First-principles data

transition-state theory on ωB97M-V//r2SCAN+rVV10 run on amorphous SiO2 film surface with an areal OH density of 4.1/nm², reaction C2H3O2* + NH3 → AcOH + NH2* at a full inhibitor layer of acetic acid (bound by AcOH + OH* → C2H3O2* + H2O; 3.4 per nm²), 1.45 nm² periodic slab, gas held at 10 Pa (remark: r2SCAN+rVV10 missed its lab check on layers' densities and losses; a higher saddle may lie on the way; one patch of a glass that a learned potential made; the loss may only thin the layer; the slab has a lower form) finished: log10 of the net rate per site in s⁻¹, ignoring competing reactions (150 °C) = -4.7, log10 of the net rate per site in s⁻¹, ignoring competing reactions (250 °C) = -3.8, log10 of the net rate per site in s⁻¹, ignoring competing reactions (350 °C) = -3.2, log10 of the net rate per site in s⁻¹, ignoring competing reactions (450 °C) = -2.7